First-principles data

AgMgCe in P-62m; r²SCAN; C11: 68.1 GPa; C12: 34.3 GPa; C13: 45.1 GPa; C33: 61.3 GPa; C44: 26.5 GPa
In3PdSc4 in P4/mmm; r²SCAN; C11: 105 GPa; C12: 60.8 GPa; C13: 67.8 GPa; C33: 100 GPa; C44: 56.0 GPa; C66: 48.2 GPa
Ga3Ni2Eu in Cmcm; r²SCAN; C44: 66.0 GPa; C55: 54.0 GPa; C66: 44.6 GPa
Sn2Pt9Fe in P4/mmm; r²SCAN; C11: 309 GPa; C12: 193 GPa; C13: 189 GPa; C33: 305 GPa; C44: 80.6 GPa; C66: 87.8 GPa
W2NiMgO8 in P1; r²SCAN+U; C24: -9.9 GPa; C25: -8.7 GPa; C26: 7.9 GPa; C34: -11.2 GPa; C35: -9.4 GPa; C36: -7.6 GPa
Fe7Ta6 mu phase; r²SCAN; C11: 351 GPa; C12: 120 GPa; C13: 110 GPa; C33: 350 GPa; C44: 84.0 GPa; C14: 7.1 GPa
In3La4 in R-3; r²SCAN; C15: 5.3 GPa
PbFe2(P2O7)2 in P-1; r²SCAN+U; C11: 152 GPa; C12: 53.1 GPa; C13: 50.2 GPa; C22: 188 GPa; C23: 55.4 GPa; C33: 121 GPa
In9Y2Ca in P4/mmm; r²SCAN; C11: 85.8 GPa; C12: 38.2 GPa; C13: 37.4 GPa; C33: 84.9 GPa; C44: 29.0 GPa; C66: 29.9 GPa
Rh6YGe4 in P-6m2; r²SCAN; C11: 303 GPa; C12: 136 GPa; C13: 156 GPa; C33: 275 GPa; C44: 95.6 GPa
Ba5O13P3 in P63/m; r²SCAN; C11: 103 GPa; C12: 49.6 GPa; C13: 47.9 GPa; C33: 122 GPa; C44: 28.2 GPa
CsSF5 in P21/m; r²SCAN; C46: 1.0 GPa
Zn17Th2 in R-3m; r²SCAN; C11: 193 GPa; C12: 61.9 GPa; C13: 51.3 GPa; C33: 201 GPa; C44: 65.3 GPa; C14: -0.9 GPa
La2Ge2Se in R-3m; r²SCAN+rVV10; C11: 103 GPa; C12: 63.3 GPa; C13: 45.1 GPa; C33: 115 GPa; C44: 47.9 GPa; C14: -18.6 GPa
Zn7Mn in Fm-3m; r²SCAN; C11: 138 GPa; C12: 68.1 GPa; C44: 46.7 GPa
GaCuNi2 in Fm-3m; r²SCAN (remark: elastically unstable); C11: 166 GPa; C12: 202 GPa; C44: 128 GPa
VTe2 in C2/m; r²SCAN+rVV10; C44: 17.5 GPa; C55: 18.9 GPa; C66: 23.6 GPa; C15: -8.5 GPa; C25: 8.1 GPa; C35: -0.9 GPa
Sn3HgSbAs in P21/m; r²SCAN+rVV10; C46: 2.0 GPa
Ga2Zn3Mg2 in C2/m; r²SCAN; C44: 12.3 GPa; C55: 40.1 GPa; C66: 14.8 GPa; C15: -5.7 GPa; C25: 23.0 GPa; C35: -12.3 GPa
HgMgSe2 in I-42d; r²SCAN+rVV10; C11: 61.4 GPa; C12: 45.9 GPa; C13: 46.3 GPa; C33: 64.3 GPa; C44: 21.9 GPa; C66: 21.8 GPa
C15H12F2O2 in P-1; r²SCAN+rVV10; C24: 0.8 GPa; C25: 1.3 GPa; C26: -2.4 GPa; C34: 2.2 GPa; C35: 3.2 GPa; C36: 0.3 GPa
PdAu5 in Cmmm; r²SCAN; C44: 42.3 GPa; C55: 28.8 GPa; C66: 35.5 GPa
ZnPd8Sb2 in Immm; r²SCAN; C11: 209 GPa; C12: 126 GPa; C13: 143 GPa; C22: 196 GPa; C23: 125 GPa; C33: 179 GPa
AgY2S in Cmcm; r²SCAN; C11: 117 GPa; C12: 46.1 GPa; C13: 76.0 GPa; C22: 148 GPa; C23: 55.4 GPa; C33: 123 GPa
GaNiCoSc2 in Imm2; r²SCAN; C44: 22.4 GPa; C55: 69.3 GPa; C66: 47.3 GPa
Bi2Sn3Ba2 in C2/m; r²SCAN+rVV10; C46: -0.2 GPa
WNbTa2 in Fm-3m; r²SCAN; C11: 325 GPa; C12: 171 GPa; C44: 55.4 GPa
Sr2RhPdSn4 in Amm2; r²SCAN; C44: 20.0 GPa; C55: 22.2 GPa; C66: 53.6 GPa
YSbO3 in R3m; r²SCAN; C11: 151 GPa; C12: 93.5 GPa; C13: 43.5 GPa; C33: 66.0 GPa; C44: 19.8 GPa; C14: 1.9 GPa
VHfSr2O6 in C2/m; r²SCAN+U; C46: -7.7 GPa
RuPdMnO6 in C2/c; r²SCAN+U; C44: 82.0 GPa; C55: 96.6 GPa; C66: 88.7 GPa; C15: 63.7 GPa; C25: 2.2 GPa; C35: 48.0 GPa
TiP2O6F2 in P-3; r²SCAN+rVV10; C11: 107 GPa; C12: -15.5 GPa; C13: 21.9 GPa; C33: 30.8 GPa; C44: 20.7 GPa; C14: -7.4 GPa